{"compound": "MgGeTeO₆", "space_group": "P312, No. 149", "method": "r2SCAN", "shear modulus [GPa]": 79, "Young's modulus [GPa]": 199}